{"compound": "NiAuZn3", "space_group": "P21/m", "system": "(010) surface, 7.3 Å film", "method": "r2SCAN", "density of states within about 0.2 eV of the Fermi level [states/eV per atom]": 0.371}
{"compound": "Sc4Ir3", "space_group": "R-3m", "system": "(0001) face, film thickness 21.9 Å", "method": "mBEEF", "density of states within about 0.2 eV of the Fermi level [states/eV per atom]": 0.585}
{"compound": "Ca2AuGa", "space_group": "Amm2", "method": "r2SCAN", "density of states within about 0.2 eV of the Fermi level [states/eV per atom]": 0.771, "mean Fermi velocity [10⁵ m/s]": 4.435}
{"compound": "Mo2GaC MAX phase", "space_group": "P63/mmc", "system": "(10-10) face, film thickness 7.9 Å", "method": "PBEsol", "density of states within about 0.2 eV of the Fermi level [states/eV per atom]": 0.821}
{"compound": "Co8Cu", "space_group": "I4/mmm", "system": "(001) face, film thickness 3.5 Å", "method": "HSE06", "remark": "doubtful: the cells may be in different spin or electronic states, so their differences needn't come from the stated change", "density of states within about 0.2 eV of the Fermi level [states/eV per atom]": 0.133, "spin polarisation near the Fermi level [%]": 71.96, "largest spin moment on one atom [μB]": 2.230}
{"compound": "WReTe4", "space_group": "P-1", "system": "sheet, 2 layers", "method": "OFR2", "density of states within about 0.2 eV of the Fermi level [states/eV per atom]": 0.315}
{"compound": "GeBiGaTe4", "space_group": "R3m", "system": "sheet, 2 layers", "method": "r2SCAN+rVV10", "density of states within about 0.2 eV of the Fermi level [states/eV per atom]": 0.194}
{"compound": "InBi", "space_group": "Pmmn", "system": "(010) face, film thickness 8.5 Å", "method": "HSE06", "density of states within about 0.2 eV of the Fermi level [states/eV per atom]": 0.555}
{"compound": "HfCoSi2", "space_group": "Cmcm", "system": "(100) surface, 9.3 Å film", "method": "GAM", "density of states within about 0.2 eV of the Fermi level [states/eV per atom]": 0.590}
{"compound": "La2Ni", "space_group": "C2/m", "system": "(110) face, film thickness 7.0 Å", "method": "r2SCAN", "density of states within about 0.2 eV of the Fermi level [states/eV per atom]": 1.313}
{"compound": "Ta2NbW2Mo4", "space_group": "C2/m", "system": "(100) face, film thickness 19.3 Å", "method": "SCAN+rVV10", "density of states within about 0.2 eV of the Fermi level [states/eV per atom]": 0.592}
{"compound": "Ba4CaAg", "space_group": "P4/mmm", "method": "r2SCAN+SOC", "density of states within about 0.2 eV of the Fermi level [states/eV per atom]": 1.225}
{"compound": "NbW3Mo6", "space_group": "P21/m", "system": "(100) face, film thickness 14.9 Å", "method": "r2SCAN", "density of states within about 0.2 eV of the Fermi level [states/eV per atom]": 0.673}
{"compound": "ScGeSe3", "space_group": "Cmc21", "system": "sheet, 1 layer", "method": "rVV10", "density of states within about 0.2 eV of the Fermi level [states/eV per atom]": 0.329}
{"compound": "LaFeGe3", "space_group": "I4mm", "system": "(100) face, film thickness 4.3 Å", "method": "PBEsol", "density of states within about 0.2 eV of the Fermi level [states/eV per atom]": 0.785, "spin polarisation near the Fermi level [%]": -51.47, "largest spin moment on one atom [μB]": 2.129}
{"compound": "Sc4PdAg3", "space_group": "P4/mmm", "system": "(110) face, film thickness 7.1 Å", "method": "HSE06", "density of states within about 0.2 eV of the Fermi level [states/eV per atom]": 0.741}